transition-state theory on ωB97M-V//r2SCAN+rVV10 gives dicarbonyl(cyclopentadienyl)(ethyl)ruthenium adsorbed on methylated amorphous SiO2 (a model of SiOCH), with 2.8 Si-CH3 and 1.4 OH per nm² (1.45 nm² cell) (remark: not checked against measurements; one patch of a glass that a learned potential made; the slab may have a lower form) a Arrhenius activation energy of molecular desorption (250 °C) of 0.67 eV, a log10 of the rate constant of molecular desorption in s⁻¹ (150 °C) of 10.4, a log10 of the rate constant of molecular desorption in s⁻¹ (250 °C) of 12.0 and a log10 of the rate constant of molecular desorption in s⁻¹ (350 °C) of 13.0.
transition-state theory on r2SCAN+rVV10 predicts that MoOF4 adsorbed on a full inhibitor layer of acetic acid (bound by AcOH → C2H3O2* + ½ H2; 7.4 per nm²) on clean W(110) surface (cell footprint 1.48 nm²) (remark: not checked against measurements; each molecule is taken to wait as the bound ion; the adsorbed precursor is ionized, so this holds only at about one per cell; with estimated vibrations) has a Arrhenius activation energy of molecular desorption (400 °C) of 1.35 eV, a log10 of the prefactor of molecular desorption in s⁻¹ (400 °C) of 15.9, a log10 of the rate constant of molecular desorption in s⁻¹ (250 °C) of 2.9, a log10 of the rate constant of molecular desorption in s⁻¹ (400 °C) of 5.8 and a log10 of the rate constant of molecular desorption in s⁻¹ (550 °C) of 7.6.
transition-state theory on rev-vdW-DF2//r2SCAN+rVV10 gives MoOCl4 adsorbed on a full inhibitor layer of ethanol (bound by EtOH → C2H5O* + ½ H2; 6.7 per nm²) on TiN (100), bare (cell footprint 1.78 nm²) (remark: not checked against measurements; each molecule is taken to wait as the bound ion; the adsorbed precursor is ionized, so this holds only at about one per cell; with estimated vibrations) a Arrhenius activation energy of molecular desorption (400 °C) of 1.26 eV, a log10 of the rate constant of molecular desorption in s⁻¹ (250 °C) of 4.4, a log10 of the rate constant of molecular desorption in s⁻¹ (400 °C) of 7.1 and a log10 of the rate constant of molecular desorption in s⁻¹ (550 °C) of 8.8.
transition-state theory on rev-vdW-DF2//r2SCAN+rVV10 predicts that MoCl5 adsorbed on a full inhibitor layer of methanethiol (bound by MeSH → CH3S* + ½ H2; 7.8 per nm²), less one molecule per cell, on bare Mo(110) (1.54 nm² cell) (remark: not checked against measurements; each molecule is taken to wait as the bound ion; the adsorbed precursor is ionized, so this holds only at about one per cell; with estimated vibrations) has a Arrhenius activation energy of molecular desorption (400 °C) of 1.91 eV, a log10 of the rate constant of molecular desorption in s⁻¹ (250 °C) of -1.6, a log10 of the rate constant of molecular desorption in s⁻¹ (400 °C) of 2.5 and a log10 of the rate constant of molecular desorption in s⁻¹ (550 °C) of 5.1.
transition-state theory on HSE06-D3(BJ)//r2SCAN+rVV10 gives Hf(NO3)4 adsorbed on amorphous WO3 with 4.1 OH/nm² (model of the native oxide on W) (cell footprint 1.46 nm²) (remark: not checked against measurements; one patch of a glass that a learned potential made) a Arrhenius activation energy of molecular desorption (250 °C) of 1.34 eV, a log10 of the rate constant of molecular desorption in s⁻¹ (150 °C) of 3.7, a log10 of the rate constant of molecular desorption in s⁻¹ (250 °C) of 6.7, a log10 of the rate constant of molecular desorption in s⁻¹ (350 °C) of 8.8 and a log10 of the rate constant of molecular desorption in s⁻¹ (450 °C) of 10.3.
transition-state theory on HSE06-D3(BJ)//r2SCAN+rVV10 gives MoCl5 adsorbed on a full inhibitor layer of butylphosphonic acid (bound by BuPO3H2 + OH* → PC4H10O3* + H2O; 5.4 per nm²), less one molecule per cell, on non-crystalline Al2O3 with 7.2 surface OH groups per square nanometer (cell footprint 1.11 nm²) (remark: not checked against measurements; one patch of a glass that a learned potential made; the reference layer relaxed to a lower form; the slab has a lower form; with estimated vibrations) a Arrhenius activation energy of molecular desorption (400 °C) of 1.48 eV, a log10 of the rate constant of molecular desorption in s⁻¹ (250 °C) of 5.2, a log10 of the rate constant of molecular desorption in s⁻¹ (400 °C) of 8.4 and a log10 of the rate constant of molecular desorption in s⁻¹ (550 °C) of 10.4.
transition-state theory on optB88-vdW//r2SCAN+rVV10 predicts that bis(2,4-dimethylpentadienyl)ruthenium adsorbed on a full inhibitor layer of bis(dimethylamino)dimethylsilane (bound by SiMe2(NMe2)2 → SiC6H17N2* + ½ H2; 1.9 per nm²) on clean Ru(0001) surface (cell footprint 1.57 nm²) (remark: not checked against measurements; with estimated vibrations) has a Arrhenius activation energy of molecular desorption (250 °C) of 0.83 eV, a log10 of the rate constant of molecular desorption in s⁻¹ (150 °C) of 9.1, a log10 of the rate constant of molecular desorption in s⁻¹ (250 °C) of 11.0 and a log10 of the rate constant of molecular desorption in s⁻¹ (350 °C) of 12.2.
transition-state theory on r2SCAN+rVV10 predicts that bis(ethylcyclopentadienyl)ruthenium adsorbed on a full inhibitor layer of aniline (bound by aniline → C6H6N* + ½ H2; 5.4 per nm²), less one molecule per cell, on clean Cu(111) surface (cell footprint 1.48 nm²) (remark: not checked against measurements; with estimated vibrations) has a Arrhenius activation energy of molecular desorption (250 °C) of 0.56 eV, a log10 of the prefactor of molecular desorption in s⁻¹ (250 °C) of 18.2, a log10 of the rate constant of molecular desorption in s⁻¹ (150 °C) of 11.5 and a log10 of the rate constant of molecular desorption in s⁻¹ (250 °C) of 12.8.
transition-state theory on HSE06-D3(BJ)//r2SCAN+rVV10 predicts that tricarbonyl(2,3-dimethylbutadiene)ruthenium adsorbed on amorphous Si3N4 surface with 4.3 NH2 nm⁻² and 4.3 NH nm⁻² (cell footprint 1.16 nm²) (remark: not checked against measurements; one patch of a glass that a learned potential made; the slab has a lower form) has a Arrhenius activation energy of molecular desorption (250 °C) of 0.78 eV, a log10 of the rate constant of molecular desorption in s⁻¹ (150 °C) of 8.6, a log10 of the rate constant of molecular desorption in s⁻¹ (250 °C) of 10.4, a log10 of the rate constant of molecular desorption in s⁻¹ (350 °C) of 11.6 and a log10 of the rate constant of molecular desorption in s⁻¹ (450 °C) of 12.5.
transition-state theory on optB88-vdW//r2SCAN+rVV10 predicts that tricarbonyl(trimethylenemethane)ruthenium adsorbed on a full inhibitor layer of (dimethylamino)trimethylsilane (bound by SiMe3(NMe2) → SiC5H14N* + ½ H2; 2.0 per nm²), less one molecule per cell, on clean Co(0001) surface (cell footprint 1.47 nm²) (remark: not checked against measurements; with estimated vibrations) has a Arrhenius activation energy of molecular desorption (250 °C) of 2.95 eV, a log10 of the rate constant of molecular desorption in s⁻¹ (150 °C) of -17.0, a log10 of the rate constant of molecular desorption in s⁻¹ (250 °C) of -10.2 and a log10 of the rate constant of molecular desorption in s⁻¹ (350 °C) of -5.7.
transition-state theory on HSE06-D3(BJ)//r2SCAN+rVV10 gives FC6H4NH2 adsorbed on non-crystalline HfO2 with 6.7 surface OH groups per square nanometer (cell footprint 1.19 nm²) (remark: not checked against measurements; one patch of a glass that a learned potential made) a Arrhenius activation energy of molecular desorption (250 °C) of 1.42 eV, a log10 of the rate constant of molecular desorption in s⁻¹ (150 °C) of 1.5, a log10 of the rate constant of molecular desorption in s⁻¹ (250 °C) of 4.8, a log10 of the rate constant of molecular desorption in s⁻¹ (350 °C) of 6.9 and a log10 of the rate constant of molecular desorption in s⁻¹ (450 °C) of 8.5.
transition-state theory on optB88-vdW//r2SCAN+rVV10 gives acetylacetone (enol) adsorbed on non-crystalline Ta2O5 with 4.7 surface OH groups per square nanometer (cell footprint 1.27 nm²) (remark: not checked against measurements; one patch of a glass that a learned potential made; the slab has a lower form) a Arrhenius activation energy of molecular desorption (250 °C) of 1.36 eV, a log10 of the rate constant of molecular desorption in s⁻¹ (150 °C) of 2.8, a log10 of the rate constant of molecular desorption in s⁻¹ (250 °C) of 6.0, a log10 of the rate constant of molecular desorption in s⁻¹ (350 °C) of 8.0 and a log10 of the rate constant of molecular desorption in s⁻¹ (450 °C) of 9.5.